## HfTaFe6 [P-6m2]
r2SCAN results
volume: 13.6 Å³/atom

## VCoB₄ [P6/mmm, No. 191]
r2SCAN results
volume: 7.5 Å³/atom

## TaWNi₆ [Pmm2, No. 25]
r2SCAN results
volume: 11.8 Å³/atom

## Ni2NbSi [I4/mmm]
r2SCAN results
volume: 13.1 Å³/atom

## MoSbO₅ [R3̄m, No. 166]
r2SCAN+rVV10 results
volume: 15.0 Å³/atom

## MgNb₂RuSe₆ [P2/m, No. 10]
r2SCAN+rVV10 results
volume: 19.9 Å³/atom

## Pd₃B₂ [Pmn2₁, No. 31], non-spin-polarized
r2SCAN results
volume: 12.4 Å³/atom

## Mn₂Co₅Sn [Cmmm, No. 65]
r2SCAN results
volume: 12.5 Å³/atom

## Ca₃Mg₂As₂S₂ [C2/m, No. 12]
r2SCAN results
volume: 23.2 Å³/atom

## MnGeTeO6 [P-31c]
r2SCAN+U+rVV10 results
volume: 11.2 Å³/atom

## CoPt2Te4 [C2/m]
r2SCAN+rVV10 results
volume: 22.9 Å³/atom

## LiYZrON₂ [R3m, No. 160]
r2SCAN+rVV10 results
volume: 12.8 Å³/atom